Calculated properties

Crystal & Space group & Theory & Optical dielectric constant (real part, 633 nm) & Im(ε) at 633 nm \\
\hline
Pd$_8$InGe$_2$ & C2/m & r2SCAN & -7.0 & 15 \\
Cu15Al4Ge & P4/mmm & r2SCAN & -12 & 5.0 \\
Y$_2$Ir$_3$ZnGa$_4$ & P$\bar{4}$m2 & r2SCAN & -6.8 & 15 \\
Zr$_4$Al$_{11}$Ge & Pmmm & r2SCAN & 7.3 & 32 \\
MgRh6GeAs3 & P-6m2 & r2SCAN & 4.4 & 19 \\
La$_3$ZrIn$_{12}$ & P4/mmm & r2SCAN & -14 & 25 \\
AuCu$_{4}$Er & F$\bar{4}$3m, #216 & r2SCAN & 3.9 & 11 \\
In2Au2CuMgY3 & Amm2, orthorhombic & r2SCAN & -5.0 & 18 \\
Ni2Pd2Zn3 & R-3m & r2SCAN & -7.9 & 17 \\
HfTiAs$_2$ & R3m & r2SCAN & 4.2 & 18 \\
Sr$_4$P & Pm$\bar{3}$m & r2SCAN+rVV10 & 1.6 & 5.9 \\
TiPt & Pnma & r2SCAN & 6.8 & 23 \\
Sb2S & P-3m1 & r2SCAN+rVV10 & 26 & 24 \\
SrMgZn$_2$Al$_2$ & P$\bar{3}$m1 & r2SCAN & -4.7 & 35 \\
SrPtBi & I41md & r2SCAN+rVV10 & -3.0 & 13 \\
Y$_6$GaAs$_2$Se$_3$ & C2/m & r2SCAN & 3.0 & 6.4 \\